Computed values

When a surface Al atom (bonded to 3 N and F; 1.8 Å below the adsorbate-free surface's top heavy atom) beside intact adsorbed BCl3 on AlN(0001) with 3/4 ML of F (1 ML = one per top-layer Al atom) (surface coverage 1.00 nm⁻²) is calculated with HSE06 ΔSCF on r2SCAN+rVV10 geometries (remark: its lab check passed, but had no case like this; the slab has an unscreened polarization field; the slab's own field lowers the top's lines by roughly 0.55 eV against the substrate's; a bond of the surface opens), the core-level Al 2p3/2 binding-energy shift (relative to the substrate's own line) is 0.95 eV. When a surface Al atom (bonded to 3 O, and to C of the adsorbate; 0.5 Å above the adsorbate-free surface's top heavy atom) beside intact adsorbed C2H2 on clean α-Al2O3(0001) (surface coverage 0.73 nm⁻²) is calculated with HSE06 ΔSCF on r2SCAN+rVV10 geometries, the core-level Al 2p3/2 binding-energy shift (relative to the substrate's own line) is -0.51 eV. When an Al atom (bonded to O and 2 C, and to O of the surface) of intact adsorbed AlMe2(OiPr) on bare, unpassivated (101) surface of the anatase polymorph of TiO2 (surface coverage 0.86 nm⁻²) is calculated with HSE06 ΔSCF on r2SCAN+rVV10 geometries (remark: not checked against measurements), the core-level Al 2p3/2 binding-energy shift (relative to Al bonded to O and 2 C in gaseous AlMe2(OiPr)) is -1.04 eV. When an Al atom (bonded to C and 2 Cl, and to 3 Cu of the surface) of intact adsorbed AlMeCl2 on uncovered (111) face of copper (surface coverage 1.14 nm⁻²) is calculated with PBEsol ΔSCF on r2SCAN+rVV10 geometries (remark: not checked against measurements), the core-level Al 2p3/2 binding-energy shift (relative to Al bonded to C and 2 Cl in gaseous AlMeCl2, after adding the adsorbate-free surface's work function) is -3.21 eV.